1. gas-phase reaction PMe2(NCO) → PMe2 + NCO: a collision-limit estimate on ωB97M-V//PBE0-D3(BJ) (remark: not checked against measurements) maximum possible log10 k∞ at 200 °C, k∞ in s⁻¹ -23.4, maximum possible log10 k∞ at 300 °C, k∞ in s⁻¹ -16.1, maximum possible log10 k∞ at 400 °C, k∞ in s⁻¹ -11.0
2. OH-terminated amorphous Al$_2$O$_3$ (7.2 OH nm⁻²), reaction Mo(CO)6 → Mo(CO)5* + CO at a full inhibitor layer of butylamine (bound by BuNH2 + OH* → C4H10N* + H2O; 3.6 per nm²), 1.11 nm² periodic slab, gas held at 10 Pa: transition-state theory on HSE06-D3(BJ)//r²SCAN+rVV10 (remark: not checked against measurements; an unconfirmed saddle; one patch of a glass that a learned potential made; the slab has a lower form; with estimated vibrations) Arrhenius activation energy of the reaction from the adsorbed state at 250 °C 1.31 eV, log10[k(250 °C)/s⁻¹] for the adsorbed precursor state reacting -1.4, log k$_b$ (base 10, backward reaction, s⁻¹) at 250 °C 11.2, log10 of the reaction probability at 250 °C -14.1
3. Sc-doped tetragonal (P42/nmc) HfO$_2$ with Sc on 18.8% of cation sites and compensating vacancies on 4.69% of O sites, zero stress, one Hf$_{26}$Sc$_6$O$_{61}$ special quasirandom structure (SQS): HSE06 on r²SCAN+rVV10 geometries (remark: the same calculation in r2SCAN+rVV10 missed its lab check; the polar phase is strongly distorted; a more distorted form of the stress-free polar phase is lower; the tetragonal cell is distorted, and is tetragonal only on average; nearer to cubic than to tetragonal) energy relative to the polar orthorhombic Pca2_1 phase -31.9 meV per formula unit
4. interstitial H near the interface of Al2O3 on GaN(0001), 5.1 Å into the GaN from interface 2, the N face, (000-1), of GaN against Al2O3, bonded to 1 N at charge +1, bonded to 3 Ga at charge -1: r2SCAN (remark: one site in one model; the same calculation in HSE06 missed its lab check) spacing of the (q/q−1) and (q+1/q) charge transition levels, U_eff = ε(q/q−1) − ε(q+1/q), at q = 0 -1.79 eV